Simulation summary

amorphous In-Ga-Zn oxide (In:Ga:Zn = 2:1:3), O atom (bonded to 1 In and 3 Zn; 2.68 Å from the defect) at interstitial H (charge -1; as a hydroxyl; nearest metals Zn at 2.3 Å, Zn at 2.4 Å, Zn at 2.5 Å, Zn at 2.6 Å and In at 2.8 Å) by r2SCAN meta-GGA (remark: such values missed their lab check; a learned potential made the glass; metals trap two of the electrons, and in HSE06 such forms are almost never as stable as charge +1; includes a lasting rearrangement of the glass) => NQCC C_Q for ¹⁷O -1.26 MHz, electric field gradient asymmetry parameter 0.75
amorphous phase of InGaZnO4 (3 K/ps quench), O atom (bonded to 2 In and 1 Zn; to 3 In and 1 Zn without the defect; 3.92 Å from the defect) at an O vacancy (charge +2; the missing O was bonded to 2 In and 1 Ga; nearest metals In at 2.0 Å, Ga at 2.1 Å, Ga at 2.5 Å, In at 2.7 Å and Ga at 3.3 Å) by HSE06 on r2SCAN geometries (remark: such values missed their lab check; a learned potential made the glass; the sign means little, as η is near 1) => NQCC C_Q for ¹⁷O -3.52 MHz
amorphous multicomponent oxide with In, Ga and Zn cations in a mole ratio of 2:3:1, O atom (bonded to 1 In, 1 Ga and 1 Zn; 2.13 Å from the defect) at an O vacancy holding two H (charge +2; as one H on metal and a hydroxyl; the missing O was bonded to 2 In and 1 Ga; nearest metals Ga at 1.8 Å, In at 2.1 Å, In at 2.5 Å, Ga at 2.9 Å and Zn at 3.1 Å) by r2SCAN meta-GGA (remark: such values missed their lab check; a learned potential made the glass) => NQCC C_Q for ¹⁷O -4.96 MHz, electric field gradient asymmetry parameter 0.65
amorphous oxide of In and Zn in the atomic ratio 1:1, O atom (bonded to 3 In and 1 Zn; 3.94 Å from the defect) at interstitial H (charge -1; as H on metal; nearest metals Zn at 1.7 Å, Zn at 1.8 Å, Zn at 2.8 Å, Zn at 3.1 Å and In at 3.5 Å) by r2SCAN meta-GGA (remark: such values missed their lab check; a learned potential made the glass; usually not the lowest form at this charge) => NQCC C_Q for ¹⁷O 2.49 MHz, electric field gradient asymmetry parameter 0.19
amorphous multicomponent oxide with In, Ga and Zn cations in a mole ratio of 3:1:1, O atom (bonded to 1 In, 1 Ga and 2 Zn; 2.57 Å from the defect) at an O vacancy holding two H (charge +2; as one H on metal and a hydroxyl; the missing O was bonded to 2 In and 1 Ga; nearest metals Ga at 1.7 Å, In at 2.3 Å, In at 2.9 Å, In at 3.3 Å and Zn at 3.4 Å) by HSE06 on r2SCAN geometries (remark: such values missed their lab check; a learned potential made the glass; includes a lasting rearrangement of the glass; the sign means little, as η is near 1) => NQCC C_Q for ¹⁷O 2.63 MHz
amorphous oxide of Ga and Zn in the atomic ratio 5:1, O atom (bonded to 3 Ga and 1 Zn; to 3 Ga without the defect; 3.78 Å from the defect) at interstitial H (charge -1; as a hydroxyl; nearest metals Ga at 2.4 Å, Ga at 2.6 Å, Ga at 2.7 Å, Zn at 3.0 Å and Ga at 3.2 Å) by HSE06 on r2SCAN geometries (remark: such values missed their lab check; a learned potential made the glass; metals trap two of the electrons) => NQCC C_Q for ¹⁷O 4.81 MHz
amorphous In-Ga oxide (In:Ga = 1:2), O atom (neighbours In at 2.05 Å (which has 6 O), In at 2.19 Å (5 O), In at 2.21 Å (6 O); 3.93 Å from the defect) at an O vacancy holding one H (charge -1; as H on metal; the missing O was bonded to 1 In and 2 Ga; nearest metals Ga at 1.7 Å, Ga at 1.9 Å, In at 2.2 Å, In at 3.2 Å and Ga at 3.5 Å) by LAK on r2SCAN geometries (remark: such values missed their lab check; a learned potential made the glass; the structure isn't a minimum in HSE06; metals trap two of the electrons, and in HSE06 such forms are almost never as stable as charge +1) => NQCC C_Q for ¹⁷O 5.67 MHz, electric field gradient asymmetry parameter 0.36
amorphous oxide of In and Zn in the atomic ratio 2:1, O atom (bonded to 3 In and 1 Zn; 2.22 Å from the defect) at interstitial H (charge -1; as a hydroxyl; nearest metals Zn at 2.2 Å, In at 2.3 Å, In at 2.4 Å, In at 2.6 Å and Zn at 2.7 Å) by HSE06 on r2SCAN geometries (remark: such values missed their lab check; a learned potential made the glass; it may ionize in a larger cell; metals trap two of the electrons, and in HSE06 such forms are almost never as stable as charge +1; includes a lasting rearrangement of the glass) => NQCC C_Q for ¹⁷O 4.16 MHz
amorphous oxide of In and Ga in the atomic ratio 1:5, O atom (bonded to 3 Ga; 3.92 Å from the defect) at an O vacancy (charge +2; the missing O was bonded to 3 Ga; nearest metals Ga at 1.6 Å, Ga at 2.0 Å, Ga at 2.1 Å, In at 2.9 Å and Ga at 3.6 Å) by HSE06 on r2SCAN geometries (remark: such values missed their lab check; a learned potential made the glass) => NQCC C_Q for ¹⁷O 6.45 MHz
amorphous oxide of In and Ga in the atomic ratio 2:1, O atom (bonded to 2 In and 2 Ga; 2.31 Å from the defect) at an O vacancy holding one H (charge -1; as H on metal; the missing O was bonded to 1 In and 2 Ga; nearest metals Ga at 1.7 Å, Ga at 1.9 Å, In at 1.9 Å, In at 3.2 Å and In at 3.3 Å) by HSE06 on r2SCAN geometries (remark: such values missed their lab check; a learned potential made the glass; it may ionize in a larger cell; metals trap two of the electrons, and in HSE06 such forms are almost never as stable as charge +1; the sign means little, as η is near 1) => NQCC C_Q for ¹⁷O -2.35 MHz
amorphous Ga-Zn oxide (Ga:Zn = 1:2), O atom (neighbours Ga at 1.86 Å (which has 4 O), Ga at 1.89 Å (3 O), Zn at 1.91 Å (3 O); 2.85 Å from the defect) at an O vacancy with one H 3.8 Å away (charge -1; as H on metal; the missing O was bonded to 2 Ga and 1 Zn; the metals nearest to the vacant site are Zn at 1.7 Å, Ga at 1.8 Å, Zn at 2.1 Å, Zn at 2.4 Å and Zn at 2.8 Å) by HSE06 on r2SCAN geometries (remark: such values missed their lab check; a learned potential made the glass; metals trap two of the electrons, and in HSE06 such forms are almost never as stable as charge +1) => NQCC C_Q for ¹⁷O 4.21 MHz, electric field gradient asymmetry parameter 0.72
amorphous oxide of In and Ga in the atomic ratio 1:1, O atom (bonded to 1 In and 2 Ga at 1.82 to 2.22 Å), non-defective cell, melt-quench realization 6 by LAK on r2SCAN geometries (remark: such values missed their lab check; a learned potential made the glass) => NQCC C_Q for ¹⁷O 4.45 MHz
amorphous multicomponent oxide with In, Ga and Zn cations in a mole ratio of 1:4:1, O atom (bonded to 2 Ga and 1 Zn; 3.79 Å from the defect) at an O vacancy (charge 0; the missing O was bonded to 3 Ga; nearest metals Ga at 1.2 Å, Ga at 1.7 Å, Ga at 3.0 Å, Zn at 3.1 Å and Ga at 3.5 Å) by HSE06 on r2SCAN geometries (remark: such values missed their lab check; a learned potential made the glass) => NQCC C_Q for ¹⁷O 5.57 MHz
amorphous oxide of In and Zn in the atomic ratio 1:3, O atom (bonded to 2 In and 1 Zn; 2.75 Å from the defect) at interstitial H (charge -1; as H on metal; nearest metals Zn at 1.6 Å, In at 1.9 Å, Zn at 2.7 Å, Zn at 3.0 Å and Zn at 3.1 Å) by HSE06 on r2SCAN geometries (remark: such values missed their lab check; a learned potential made the glass; usually not the lowest form at this charge) => NQCC C_Q for ¹⁷O 5.02 MHz
amorphous multicomponent oxide with In, Ga and Zn cations in a mole ratio of 1:3:6, O atom (bonded to 1 Ga and 3 Zn; 3.11 Å from the defect) at interstitial H (charge -1; as H on metal; nearest metals Zn at 1.7 Å, Zn at 1.9 Å, Zn at 2.0 Å, Zn at 3.1 Å and Zn at 3.4 Å) by r2SCAN meta-GGA (remark: such values missed their lab check; a learned potential made the glass; usually not the lowest form at this charge; includes a lasting rearrangement of the glass) => NQCC C_Q for ¹⁷O -4.16 MHz, electric field gradient asymmetry parameter 0.78
Ga2O3 (amorphous), O atom (bonded to 3 Ga at 1.79 to 1.99 Å) (the lower in coupling of 2 such), non-defective cell, melt-quench realization 6 by LAK on r2SCAN geometries (remark: such values missed their lab check; a learned potential made the glass) => NQCC C_Q for ¹⁷O 4.50 MHz
amorphous oxide of In and Ga in the atomic ratio 3:1, O atom (bonded to 4 In; 3.94 Å from the defect) at an O vacancy holding two H (charge +2; as one H on metal and a hydroxyl; the missing O was bonded to 3 In and 1 Ga; nearest metals Ga at 2.0 Å, In at 2.1 Å, In at 2.2 Å, In at 2.4 Å and In at 3.6 Å) by r2SCAN meta-GGA (remark: such values missed their lab check; a learned potential made the glass) => NQCC C_Q for ¹⁷O 3.04 MHz, electric field gradient asymmetry parameter 0.32
amorphous multicomponent oxide with In, Ga and Zn cations in a mole ratio of 4:1:1, O atom (bonded to 1 In and 2 Zn; 3.16 Å from the defect) at an O vacancy holding one H (charge +1; as H on metal; the missing O was bonded to 2 In, 1 Ga and 1 Zn; nearest metals Ga at 1.9 Å, In at 2.3 Å, Zn at 2.5 Å, In at 2.7 Å and In at 3.9 Å) by LAK on r2SCAN geometries (remark: such values missed their lab check; a learned potential made the glass) => NQCC C_Q for ¹⁷O 4.29 MHz
amorphous In-Zn oxide (In:Zn = 1:2), O atom (bonded to 1 In and 3 Zn; to 2 In and 2 Zn without the defect; 2.00 Å from the defect) at an O vacancy (charge +2; the missing O was bonded to 5 Zn; nearest metals Zn at 2.0 Å, Zn at 2.1 Å, Zn at 2.1 Å, Zn at 2.5 Å and Zn at 2.5 Å) by r2SCAN meta-GGA (remark: such values missed their lab check; a learned potential made the glass; includes a lasting rearrangement of the glass; the sign means little, as η is near 1) => NQCC C_Q for ¹⁷O -2.29 MHz, electric field gradient asymmetry parameter 0.95
amorphous In-Ga-Zn oxide (In:Ga:Zn = 3:2:1), O atom (bonded to 2 Ga and 1 Zn at 1.85 to 2.00 Å), defect-free, quenched sample 4 by LAK on r2SCAN geometries (remark: such values missed their lab check; a learned potential made the glass) => NQCC C_Q for ¹⁷O 5.30 MHz
amorphous multicomponent oxide with In, Ga and Zn cations in a mole ratio of 1:3:2, O atom (bonded to 1 In, 1 Ga and 1 Zn; 3.75 Å from the defect) at interstitial H (charge +1; as a hydroxyl; nearest metals Zn at 2.4 Å, In at 2.5 Å, Zn at 2.6 Å, Ga at 2.8 Å and Zn at 3.5 Å) by r2SCAN meta-GGA (remark: such values missed their lab check; a learned potential made the glass) => NQCC C_Q for ¹⁷O 5.40 MHz, electric field gradient asymmetry parameter 0.56
amorphous In2O3, O atom (bonded to 4 In; 3.18 Å from the defect) at interstitial H (charge +1; as a hydroxyl; nearest metals In at 2.6 Å, In at 2.7 Å, In at 2.7 Å, In at 2.9 Å and In at 2.9 Å) by LAK on r2SCAN geometries (remark: such values missed their lab check; a learned potential made the glass) => NQCC C_Q for ¹⁷O 1.50 MHz
amorphous In-Zn oxide (In:Zn = 1:5), O atom (bonded to 1 In and 3 Zn; 2.97 Å from the defect) at an O vacancy holding one H (charge +1; as H on metal; the missing O was bonded to 2 In and 2 Zn; nearest metals Zn at 2.0 Å, Zn at 2.0 Å, In at 2.2 Å, In at 2.9 Å and Zn at 3.2 Å) by LAK on r2SCAN geometries (remark: such values missed their lab check; a learned potential made the glass) => NQCC C_Q for ¹⁷O -3.10 MHz
amorphous oxide of Ga and Zn in the atomic ratio 2:1, O atom (bonded to 1 Ga and 2 Zn; 2.76 Å from the defect) at an O vacancy holding two H (charge +2; as one H on metal and a hydroxyl; the missing O was bonded to 2 Ga and 1 Zn; nearest metals Ga at 1.8 Å, Ga at 1.9 Å, Zn at 3.2 Å, Ga at 3.4 Å and Ga at 3.5 Å) by LAK on r2SCAN geometries (remark: such values missed their lab check; a learned potential made the glass) => NQCC C_Q for ¹⁷O -2.10 MHz